Calculated properties

HSE06 on r2SCAN geometries gives an O atom (bonded to 2 In and 1 Ga; to 3 In and 1 Ga without the defect; 3.64 Å from the defect) at an O vacancy (charge 0; the missing O was bonded to 3 In; nearest metals In at 1.3 Å, In at 1.9 Å, In at 2.6 Å, In at 3.6 Å and Zn at 3.8 Å) in amorphous multicomponent oxide with In, Ga and Zn cations in a mole ratio of 3:1:2 (remark: such values missed their lab check; a learned potential made the glass) a ¹⁷O quadrupole coupling C_Q (eQV_zz/h) of 3.91 MHz.
DFT-r2SCAN predicts that an O atom (bonded to 1 Ga and 3 Zn; 3.24 Å from the defect) at an O vacancy holding one H (charge -1; as H on metal; the missing O was bonded to 1 In, 1 Ga and 2 Zn; nearest metals Zn at 1.4 Å, Ga at 1.6 Å, Zn at 2.3 Å, In at 2.4 Å and Ga at 3.4 Å) in amorphous In-Ga-Zn oxide (In:Ga:Zn = 1:3:2) (remark: such values missed their lab check; a learned potential made the glass; it may ionize in a larger cell; metals trap two of the electrons, and in HSE06 such forms are almost never as stable as charge +1) has a ¹⁷O quadrupole coupling C_Q (eQV_zz/h) of 2.67 MHz and an electric-field-gradient (EFG) asymmetry η of 0.64.
HSE06 on r2SCAN geometries predicts that an O atom (bonded to 3 In at 2.04 to 2.11 Å) in amorphous multicomponent oxide with In, Ga and Zn cations in a mole ratio of 2:1:2 (quenched structure 4, no defects) (remark: such values missed their lab check; a learned potential made the glass) has a ¹⁷O quadrupole coupling C_Q (eQV_zz/h) of 3.91 MHz.
DFT-r2SCAN gives an O atom (neighbours Ga at 1.89 Å (which has 4 O), Ga at 1.94 Å (4 O), Zn at 2.05 Å (5 O), Ga at 2.26 Å (5 O); 3.7 Å from the defect) at an O vacancy holding one H (charge +1; as H on metal; the missing O was bonded to 2 Ga and 2 Zn; nearest metals Zn at 1.6 Å, Zn at 1.9 Å, Ga at 3.1 Å, Zn at 3.1 Å and Ga at 3.2 Å) in amorphous Ga-Zn oxide (Ga:Zn = 1:1) (remark: such values missed their lab check; a learned potential made the glass; includes a lasting rearrangement of the glass) a ¹⁷O quadrupole coupling C_Q (eQV_zz/h) of -3.88 MHz and an electric-field-gradient (EFG) asymmetry η of 0.29.
HSE06 on r2SCAN geometries gives an O atom (bonded to 1 In, 1 Ga and 1 Zn; 2.46 Å from the defect) at an O vacancy holding two H (charge +2; as one H on metal and a hydroxyl; the missing O was bonded to 1 In, 1 Ga and 1 Zn; nearest metals In at 2.0 Å, Ga at 2.0 Å, Zn at 2.5 Å, Zn at 2.9 Å and Ga at 2.9 Å) in amorphous phase of InGaZnO4 (3 K/ps quench) (remark: such values missed their lab check; a learned potential made the glass) a ¹⁷O quadrupole coupling C_Q (eQV_zz/h) of 4.08 MHz.
HSE06 on r2SCAN geometries gives an O atom (bonded to 3 Ga; 2.54 Å from the defect) at interstitial H (charge +1; as a hydroxyl; nearest metals Ga at 2.4 Å, Zn at 2.5 Å, Zn at 2.5 Å, Ga at 2.7 Å and Ga at 2.8 Å) in amorphous Ga-Zn mixed oxide with a molar Ga-to-Zn ratio of 2:1 (remark: such values missed their lab check; a learned potential made the glass) a ¹⁷O quadrupole coupling C_Q (eQV_zz/h) of 6.10 MHz.
HSE06 on r2SCAN geometries gives an O atom (neighbours Ga at 1.88 Å (which has 4 O), Ga at 1.88 Å (4 O), Ga at 1.97 Å (4 O); 2.52 Å from the defect) at an O vacancy holding one H (charge +1; as H on metal; the missing O was bonded to 3 Ga; nearest metals Ga at 1.7 Å, Ga at 1.9 Å, Ga at 2.5 Å, Ga at 3.1 Å and Ga at 3.5 Å) in a-Ga2O3 (remark: such values missed their lab check; a learned potential made the glass) a ¹⁷O quadrupole coupling C_Q (eQV_zz/h) of 6.99 MHz and an electric-field-gradient (EFG) asymmetry η of 0.27.
LAK on r2SCAN geometries predicts that an O atom (bonded to 1 In, 1 Ga and 1 Zn; to 1 In, 2 Ga and 1 Zn without the defect; 3.85 Å from the defect) at interstitial H (charge -1; as a hydroxyl; nearest metals Ga at 2.5 Å, Ga at 2.6 Å, Ga at 2.6 Å, In at 2.9 Å and In at 2.9 Å) in amorphous multicomponent oxide with In, Ga and Zn cations in a mole ratio of 2:3:1 (remark: such values missed their lab check; a learned potential made the glass; it may ionize in a larger cell; metals trap two of the electrons, and in HSE06 such forms are almost never as stable as charge +1; the sign means little, as η is near 1) has a ¹⁷O quadrupole coupling C_Q (eQV_zz/h) of -4.83 MHz.
HSE06 on r2SCAN geometries gives an O atom (bonded to 2 In and 1 Zn; 3.17 Å from the defect) at an O vacancy holding two H (charge +2; as one H on metal and a hydroxyl; the missing O was bonded to 3 In; nearest metals In at 1.8 Å, In at 2.3 Å, In at 2.3 Å, In at 3.2 Å and In at 3.6 Å) in amorphous multicomponent oxide with In, Ga and Zn cations in a mole ratio of 10:1:1 (remark: such values missed their lab check; a learned potential made the glass) a ¹⁷O quadrupole coupling C_Q (eQV_zz/h) of 4.51 MHz.
DFT-r2SCAN predicts that an O atom (bonded to 3 In and 1 Zn; 2.64 Å from the defect) at interstitial H (charge -1; as H on metal; nearest metals In at 1.8 Å, In at 2.0 Å, Ga at 2.8 Å, In at 3.1 Å and Zn at 3.2 Å) in amorphous In-Ga-Zn oxide (In:Ga:Zn = 2:2:1) (remark: such values missed their lab check; a learned potential made the glass; usually not the lowest form at this charge) has a ¹⁷O quadrupole coupling C_Q (eQV_zz/h) of 2.43 MHz and an electric-field-gradient (EFG) asymmetry η of 0.88.
DFT-r2SCAN gives an O atom (bonded to 1 In and 2 Ga; 3.28 Å from the defect) at interstitial H (charge +1; as a hydroxyl; nearest metals Zn at 2.4 Å, Ga at 2.5 Å, In at 2.6 Å, In at 2.9 Å and Ga at 3.0 Å) in amorphous multicomponent oxide with In, Ga and Zn cations in a mole ratio of 3:2:1 (remark: such values missed their lab check; a learned potential made the glass) a ¹⁷O quadrupole coupling C_Q (eQV_zz/h) of 5.39 MHz and an electric-field-gradient (EFG) asymmetry η of 0.40.
HSE06 on r2SCAN geometries gives an O atom (bonded to 1 In, 1 Ga and 1 Zn at 1.85 to 2.13 Å) in amorphous multicomponent oxide with In, Ga and Zn cations in a mole ratio of 1:2:1 (quenched structure 2, no defects) (remark: such values missed their lab check; a learned potential made the glass) a ¹⁷O quadrupole coupling C_Q (eQV_zz/h) of 4.47 MHz.
LAK on r2SCAN geometries predicts that an O atom (bonded to 2 In and 2 Zn; 3.51 Å from the defect) at an O vacancy holding one H (charge +1; as H on metal; the missing O was bonded to 2 In and 2 Zn; nearest metals Zn at 2.0 Å, Zn at 2.1 Å, In at 2.1 Å, In at 2.4 Å and Zn at 3.4 Å) in amorphous In-Zn oxide (In:Zn = 1:2) (remark: such values missed their lab check; a learned potential made the glass) has a ¹⁷O quadrupole coupling C_Q (eQV_zz/h) of 1.91 MHz.
HSE06 on r2SCAN geometries predicts that an O atom (bonded to 2 In and 1 Ga; 3.98 Å from the defect) at interstitial H (charge -1; as H on metal; nearest metals Ga at 1.6 Å, Ga at 2.5 Å, Ga at 2.5 Å, In at 2.9 Å and Ga at 3.2 Å) in amorphous In-Ga mixed oxide with a molar In-to-Ga ratio of 1:1 (remark: such values missed their lab check; a learned potential made the glass; usually not the lowest form at this charge) has a ¹⁷O quadrupole coupling C_Q (eQV_zz/h) of 6.25 MHz.
LAK on r2SCAN geometries predicts that an O atom (bonded to 1 In and 2 Ga; 3.27 Å from the defect) at interstitial H (charge +1; as a hydroxyl; nearest metals Zn at 2.5 Å, Zn at 2.7 Å, Zn at 2.8 Å, In at 2.9 Å and Ga at 3.6 Å) in amorphous multicomponent oxide with In, Ga and Zn cations in a mole ratio of 4:2:3 (remark: such values missed their lab check; a learned potential made the glass; the sign means little, as η is near 1) has a ¹⁷O quadrupole coupling C_Q (eQV_zz/h) of -4.75 MHz.
LAK on r2SCAN geometries predicts that an O atom (bonded to 1 In and 3 Zn; 2.82 Å from the defect) at an O vacancy holding one H (charge +1; as H on metal; the missing O was bonded to 2 In and 2 Zn; nearest metals In at 2.1 Å, Zn at 2.2 Å, Zn at 2.6 Å, In at 2.6 Å and Zn at 3.3 Å) in amorphous In-Zn mixed oxide with a molar In-to-Zn ratio of 2:1 (remark: such values missed their lab check; a learned potential made the glass) has a ¹⁷O quadrupole coupling C_Q (eQV_zz/h) of -2.40 MHz.